With DFT (PBEsol), we obtain for a Mn substitutional on Cr (Mn_Cr) (next to 5 Cr and 7 Rh) in Cr3Rh4 in C2/m (Mn doping level: 8.33%) (remark: doubtful) a lattice parameter along the a axis of 8.327 Å, a length of lattice vector b of 3.660 Å, a length of lattice vector c of 5.870 Å, an average distance from the dopant site to its 12 nearest neighbors of 2.600 Å and a relative change in volume per atom of 0.139 %.
Calculations on Zn substituting for In in InBr in Cmcm (1 in 12) with DFT (PBEsol) yield a lattice parameter along the a axis of 4.541 Å, a length of lattice vector b of 11.88 Å, a length of lattice vector c of 4.317 Å, an average distance from the dopant site to its 9 nearest neighbors of 3.196 Å and a relative change in volume per atom of -3.800 %.
Calculations on Ag4S2SeTe3 in Cm with PET-OMat-S (machine-learned potential) yield a formation energy of -0.01 eV/atom.
Calculations on Ge4Se3Te in P21/m with GW (G0W0 from PBEsol) yield a calculated minimum direct energy gap of 0.945 eV.
With DFT-LDA, we obtain for ScFe2SnO6 in R3 a density of electronic states g(E) within roughly 0.4 eV on either side of the Fermi level of 0.706 states/eV per atom, a spin polarization near E_F of 2.11 % and a largest atomic spin magnetic moment of 3.517 Bohr magnetons.
With DFT (PBEsol), we obtain for CsKPdH2 in I4mm a bulk modulus K of 14 GPa.
Calculations on a (100) film of Ti2NbC (about 10 Å thick (on the ordered crystal's own axes), with Hf for the outermost Ti) with HSE12s yield a WF of 3.85 eV.
With PBEsol+DMFT, we obtain for CN3Nb8 in P-3m1 a largest screened d-shell local moment in the paramagnetic phase of 0.090 Bohr magnetons and a maximum instantaneous local moment of a d shell of 1.684 Bohr magnetons.
With DFT (PBEsol), we obtain for Al2NiTa in P4/mmm a Debye temperature Θ_D from the average sound velocity of 434.6 K.
With hybrid DFT (HSE06), we obtain for Na substituting for Ca in Ca2MoO5 in C2 (1 in 8) a lattice parameter along the a axis of 10.48 Å, a length of lattice vector b of 4.380 Å, a length of lattice vector c of 6.429 Å, an average distance from the dopant site to its 6 nearest neighbors of 2.505 Å and a relative change in volume per atom of 0.720 %.
Calculations on manganese selenide in P4/nmm with rVV10 (remark: doubtful: it relaxed to a cell whose proportions differ from the given one's by over 8%) yield a density of electronic states g(E) within roughly 0.4 eV on either side of the Fermi level of 0.154 states/eV per atom and a largest atomic spin magnetic moment of 3.643 Bohr magnetons.
With hybrid DFT (HSE06), we obtain for the (110) facet of elpasolite CrF6NaRb2 (11.9 Å thin film) an ionization energy of 6.85 eV.